First-principles data

CaGa2O4 (#227) / optB86b-vdW / calculated largest eigenvalue gap in the neighborhood of the Fermi level: 2.892 eV / calculated energy separation between the highest filled and lowest empty states: 2.892 eV
K3InCl6 (#148), neutral copper in an interstitial position, supercell size: 30 atoms / r2SCAN meta-GGA / total magnetic moment per cell: 1 Bohr magnetons / largest single-site spin moment (m_max): 0.236 Bohr magnetons
YbCu2Si2, (100) slab, slab thickness of about 8 Å / GGA-PBEsol / calculated bandgap energy: 0.00 eV
Ir4Co (#87) / GGA-PBEsol / average volume per atom: 13.4 Å³/atom
RbSrSb (#129) / rSCAN (remark: doubtful: it includes the strain energy of another functional's geometry) / heat of formation: -0.93 eV per atom
Hf2MoZn2 (#65) / GGA-PBEsol / heat of formation: -0.11 eV per atom
Ca2MgS3 (#164), selenium at the sulfur position (next to 6 Ca), 1 out of 12 / evGW@r2SCAN / calculated largest eigenvalue gap in the neighborhood of the Fermi level: 4.849 eV / calculated energy separation between the highest filled and lowest empty states: 4.849 eV
Sr2Cu3O5 (Cmmm), (100) surface, 7.8 Å film / GGA-PBEsol / surface energy: 0.95 J m⁻²
Ag6Sn5 (#12), neutral tin monovacancy (4-fold site), supercell size: 33 atoms / GGA-PBEsol / density of states N(E) averaged over approximately EF ± 0.4 eV: 0.354 states/eV per atom
Ba2CuO4 (#139) / PBEsol+DMFT / largest persistent d-electron local moment in the paramagnet: 0.013 Bohr magnetons / largest instantaneous d-shell magnetic moment: 0.888 Bohr magnetons
Pd2AuBi (#225) / GGA-PBEsol / density of states N(E) averaged over approximately EF ± 0.2 eV: 0.368 states/eV per atom / mean Fermi speed: 7.836 10⁵ m/s
melilite-type Sr2MgSi2O7 / r2SCAN meta-GGA (remark: doubtful) / directional harmonic mean hole mass ⟨1/mh*⟩⁻¹: 3.431 m_e
NbRh4Al5 (110) (#123), 6.3 Å thick film / r2SCAN+D3(BJ) / electron work function: 4.63 eV
In2SiS3 (#2), neutral antisite sulfur on the indium sublattice (1-fold site), 36-atom supercell, referenced to the pure elements / rVV10 / energy of formation: 1.56 eV
V2W (#227) / GGA-PBEsol / polycrystalline Poisson's ratio ν (Hill average): 0.324
Fe2Co5Ni (#139) / r2SCAN meta-GGA / unit-cell parameter a: 4.981 Å / lattice parameter c: 7.087 Å
InGaNAs (110) (#26), 16.4 Å thick film / r2SCAN+D4 / surface energy: 0.83 J m⁻²
CoNiCu2 (#156), palladium at the cobalt position, Pd doping level: 25% / WC / density of states N(E) averaged over approximately EF ± 0.4 eV: 0.882 states/eV per atom / spin polarization ratio near the Fermi energy: -52.93 % / total magnetic moment per cell: 6.786 Bohr magnetons / largest single-site spin moment (m_max): 1.645 Bohr magnetons
MgCd3SeTe3 (11-20) (#156), 11.3 Å thick film / r2SCAN+D4 / conduction band minimum below the vacuum level: 3.81 eV
AgCu5 (P4/mmm), (110) surface, 5.6 Å film / HSE06 hybrid DFT / electron work function: 4.45 eV
Y5Bi4S (#87) / GGA-PBEsol / average volume per atom: 28.4 Å³/atom
Mg4SnSb (#123), neutral carbon in an interstitial position, 48-atom supercell, referenced to the pure elements / HSE06 hybrid DFT (remark: doubtful: it includes the strain energy of another functional's geometry) / energy of formation: 1.06 eV
Ca2Zn2S3O (#25) / GGA-PBEsol / directional harmonic mean hole mass ⟨1/mh*⟩⁻¹: 0.446 m_e
PdNiAuIn (#47), neutral antisite nickel on the indium sublattice, 32-atom supercell, referenced to the pure elements / r2SCAN meta-GGA / energy of formation: 1.76 eV
V3SnO8 (#1), gallium at the vanadium position (site 3 of 3), 1 out of 9 / r2SCAN meta-GGA / total magnetic moment per cell: 7 Bohr magnetons / largest single-site spin moment (m_max): 1.153 Bohr magnetons
Ca8PtIn2 (#12) / GGA-PBEsol / average volume per atom: 30.4 Å³/atom
Au4CuGa2 (Pbam), neutral Ga-on-Cu antisite, 28-atom cell / GGA-PBEsol / density of states N(E) averaged over approximately EF ± 0.4 eV: 0.281 states/eV per atom
FePt2Ni, (100) film, about 9 Å thick / HSE06 hybrid DFT / calculated bandgap energy: 0.00 eV
alpha-Zr2N2S (11-20), 7.2 Å thick film / HSE06 hybrid DFT / conduction band minimum below the vacuum level: 2.96 eV
antifluorite Mg2Ge (111) (#225), 14.7 Å thick film / HSE06@PBE / calculated direct band gap: 1.379 eV [lab value: bulk Mg2Ge (fluorite, Fm-3m): smallest direct gap = 1.6 eV (Γ15 to Γ1 transition, from optical spectra)]
SrCaAuAl (#38) / DFT-LDA / density of states N(E) averaged over approximately EF ± 0.2 eV: 0.848 states/eV per atom / mean Fermi speed: 4.063 10⁵ m/s
ScCu4Al (#216) / GGA-PBEsol / density of states N(E) averaged over approximately EF ± 0.4 eV: 0.280 states/eV per atom